First-principles data

We ran LDA on InGaBAl$_3$N$_6$ (space group Cm) (remark: doubtful: it includes the strain energy of another functional's geometry) and found that its energy of mixing from InGa2Al3N6 and InB2Al3N6 in the P1 structure is 57.85 meV/atom.